Ru(0001), with a full layer of H in fcc hollows versus methylated amorphous SiO2 (a model of SiOCH), with 2.8 Si-CH3 and 1.4 OH per nm², initial uptake of bis(ethylcyclopentadienyl)ruthenium after the inhibitor (dimethylamino)trimethylsilane (100 Pa; a layer with a one-molecule gap in each cell wherever it stays, which leaves SiOCH with none), precursor pressure of 10 Pa | transition-state theory on r²SCAN+rVV10 (no better than guessing on published processes) (remark: this method missed its lab check on sticking probabilities; first steps on ideal surfaces, not a film's selectivity; one patch of a glass that a learned potential made; the limits are for a further step that takes 1 s or no time; the slab may have a lower form; this approach missed its lab check on selectivity; uptake on H-covered Ru may be too high; uptake on SiOCH may be too high) | lower limit of log10 of the uptake rate on H-covered Ru over that on SiOCH (150 °C) 5.6 | upper limit of log10 of the uptake rate on H-covered Ru over that on SiOCH (150 °C) 9.5